DFT results

* C22H18N4O2 [P-1, #2]: r²SCAN+rVV10 shifted to the HSE06 gap calculated offset of the absorption onset above the band gap 0.03 eV, photon energy hν at the 10 per micron onset of direct absorption 2.58 eV, direct absorption coefficient at 589 nm 0.00 per μm, photovoltaic efficiency limit of a 0.5 μm film from direct optical transitions 8.4 %
* MoCr7 [R-3m, #166]: r2SCAN meta-GGA average QTAIM atomic volume of Mo 16.9 Å3, average QTAIM atomic volume of Cr 12.8 Å3